Calculated properties

Compound	Symmetry	Case	Functional	Result	experiment
sodium iridium phosphide (NaIrP)	P2$_{1}$3	-	r²SCAN	enthalpy of formation -0.5 eV/atom	-
rock-salt LaO	Fm-3m	-	PBEsol, quasi-harmonic to first order	PBEsol coefficient of linear thermal expansion (CLTE) at 300 K, averaged over the three axes 9.7 10⁻⁶/K; mean linear CTE (300–1000 K, PBEsol) 10.7 10⁻⁶/K; mode-averaged Grüneisen parameter at 300 K calculated with the PBEsol functional 1.74; α$_{V}$ B$_{T}$ (300 K, PBEsol) 3.97 MPa/K	-
CuSi2P2	I41/amd	-	PBEsol, Reuss's bound at 300 K	Reuss-averaged bulk modulus at 300 K (PBEsol) 97.4 GPa	-
ZnSe2O5	Pbcn	-	r2SCAN with independent particles and HSE06's gap, at 589 nm	refractive-index anisotropy Δn at 589 nm (when below the direct energy gap) 0.087; refractive index n at 589 nm (below the direct band gap) 2.03	-
NaTiIr2	Fm-3m	-	r²SCAN	theoretical energy gap 0.0 eV	-
ZnSb$_{2}$O$_{4}$	I222	-	HSE06	theoretical energy gap 3.4 eV	-
intermetallic InSn$_{8}$	Ima2	without spin polarization	r2SCAN+rVV10	enthalpy of formation 0.1 eV/atom	-
bismuth scandium molybdenum oxide (BiScMoO$_{6}$)	Pca2$_{1}$	-	r²SCAN	static relative permittivity 23	-
SrPdGe3	I4mm	-	isotropic Eliashberg theory in r2SCAN	superconducting critical temperature T$_{c}$ from the isotropic Eliashberg equations 1.2 K	superconducting temperature = 1.49 K (BaNiSn3 type, heat capacity)
CsKSnClF3	Pnma	-	HSE06	theoretical smallest direct band-gap energy E$_{g}$,dir 3.71 eV	-
intermetallic LuPaPt$_{4}$	I4mm	-	r²SCAN	electrical resistivity due to phonon scattering at 300 K in the direction of highest conductivity, calculated with r²SCAN 9.37 μΩ-cm; ρ$_{max}$/ρ$_{min}$ over crystal directions in r2SCAN 2.88; phonon-limited resistivity at 77 K from the Ziman formula (r2SCAN) 2.43 μΩ-cm; phonon-limited (1/ρ)(dρ/dT) at T = 300 K from r2SCAN 0.345 % per K; Drude scattering time τ at 300 K 25.7 fs; r2SCAN plasma frequency 3.99 eV	-
CsCl-type SnTe	-	-	r2SCAN, for the best-conducting or the mean polarisation	lowest plasmon energy for the most conductive or the average polarisation 15.54 eV	-
HgPo	Fm$\bar{3}$m	-	PBEsol	logarithmically averaged phonon energy ħω_log including SOC 4.8 meV; clean-limit London penetration depth with spin-orbit coupling 44 nm; clean-limit coherence length with SOC 141 nm; superconducting gap anisotropy on the Fermi surface including spin-orbit coupling 33 %; λ × mean-squared phonon energy with spin-orbit interaction 44 meV²	-
LaCuGa3	I4mm	-	r²SCAN	electrical resistivity due to phonon scattering at 300 K in the direction of highest conductivity, calculated with r²SCAN 17.28 μΩ-cm; ρ$_{max}$/ρ$_{min}$ over crystal directions in r2SCAN 1.64; phonon-limited electrical resistivity at 77 K from the Ziman formula 3.62 μΩ-cm; phonon-limited (1/ρ)(dρ/dT) at T = 300 K from r2SCAN 0.352 % per K; r2SCAN Drude scattering time τ at 300 K 11.0 fs; r2SCAN plasma frequency 4.73 eV	-
C$_{2}$HN$_{3}$	Cmc2$_{1}$	-	PBEsol	theoretical smallest direct band-gap energy E$_{g}$,dir 4.70 eV	-
thallium calcium fluoride (TlCaF$_{3}$)	C2/m	-	r2SCAN+rVV10	crystal density 5.87 g/cm^3; E$_{coh}$ per atom 4.73 eV/atom	-